Formula	Space group	Case	Theory	Remark	Result
a-InGaZnO$_{4}$ with 6.9 OH/nm²	-	reaction O-H* + O-BCl2* → (O)2BCl* + HCl (later ligand exchange; following O-H* + BCl3 → O-BCl2* + HCl; the grafted B is bonded to one O and one OH of the surface), cell cross-section 1.16 nm² parallel to the surface	RPBE//r2SCAN+rVV10	not checked against measurements; one patch of a glass that a learned potential made; the initial surface has a lower form	E$_{rxn}$ to fully separated products -0.08 eV; E$_{rxn}$, adsorbed final state, no desorption -0.13 eV
gas-phase dissociative electron attachment e⁻ + Rh(Me-amd)(CO) → Rh(Me-amd)⁻ + CO	-	Me-amd: N,N'-dimethylacetamidinato	B2GP-PLYP-D3(BJ)//ωB97X-D3(BJ)	not checked against measurements; a ground state's spin is unsure	thermochemical threshold E$_{th}$(0 K) 2.37 eV
tetragonal (P42/nmc) ZrO2 with Sn on 25% of the cation sites	-	stress-free, one quasi-random Zr24Sn8O64 cell	GGA-PBEsol	the same calculation in r2SCAN+rVV10 missed its lab check; the tetragonal cell is distorted, and is tetragonal only on average; linear only in small fields	average low-frequency dielectric constant at constant strain 50.9; minimum principal static dielectric constant (clamped, constant strain) 19.0; intermediate principal value of the clamped static dielectric tensor 54.4; largest principal static dielectric constant at fixed strain 79.2
cubic BP	-	point defect H$_{\mathrm{P}}$, RTA at T = 300 K, 1×10²⁰ cm⁻³ neutral defects, H displaced from the lattice site after relaxation	HSE06 (partly with r2SCAN force constants) + T-matrix and Boltzmann transport	the same calculation in r2SCAN missed its lab check; from a small supercell, whose images affect the defect strongly	cut-off frequency below which phonon modes account for 50% of the lattice heat conduction 2.9 THz; phonon mean free path at 50% cumulative thermal conductivity 800 nm
amorphous SiO2 with 4.1 OH per nm²	-	reaction O-H* + AlMe2(OiPr) → O-AlMe2* + iPrOH (AlMe2(OiPr) = isopropoxodimethylaluminium) at a full inhibitor layer of bis(dimethylamino)dimethylsilane (bound by SiMe2(NMe2)2 + H* → SiC4H12N* + C2H7N; 2.1 per nm²), less one molecule per cell,, 1.45 nm² cell	HSE06-D3(BJ)//r2SCAN+rVV10	not checked against measurements; one patch of a glass that a learned potential made; the reference layer relaxed to a lower form; the slab has a lower form	TS energy relative to separated reactants -0.89 eV; E$_{a}$ from the adsorbed state 0.71 eV; reaction energy from the separated reactants to the adsorbed products -1.78 eV; reaction energy from the separated reactants to the separated products -0.39 eV
CCCC* → 2 C2* on Mo(321)	-	-	optB88-vdW//rev-vdW-DF2	the same calculation in rev-vdW-DF2 missed its lab check	activation barrier relative to the adsorbed reactant 0.20 eV
an adlayer of Me-amd on Al-terminated θ-CuAl2(001)	-	1.83 nm² cell, Me-amd: N,N'-dimethylacetamidinate	optB88-vdW//rev-vdW-DF2	not checked against measurements; the surface itself rearranges; a forced packing, past saturation	ΔE$_{f}$ per adsorbate at θ = 4.4 nm⁻² (ref. CH$_{4}$(g), NH$_{3}$(g), H$_{2}$(g)) 3.37 eV
diamond cubic Si	Fd-3m	Sb on Si's site next to a vacancy of Si, in the lowest form on its migration path	r2SCAN meta-GGA	a rival form or path lies close; this method missed its lab check	P$_{min}$ (q = -1, E$_{F}$ at VBM), lowest principal value of the elastic dipole tensor P$_{ij}$ (P > 0 for expansion) -21.6 eV; P$_{2}$ (principal elastic dipole components ordered P$_{1}$ ≤ P$_{2}$ ≤ P$_{3}$, positive = expansive), q = -1, E$_{F}$ = E$_{VBM}$ 0.9 eV; largest principal elastic dipole component, q = -1, Fermi level referenced to and set at the VBM (positive sign for lattice dilation) 0.9 eV